Calculated properties

Within r²SCAN, Si (Fd-3m) with Be on 1.56% of the Si sites (7.7×10²⁰ cm⁻³) (periodic array of neutral dopants, at the undoped r2SCAN lattice, no spin-orbit coupling) (remark: not checked against measurements) is found to have a height of the valence-band maximum (VBM) above the Fermi energy of 0.350 eV and an EC − EF of 1.018 eV.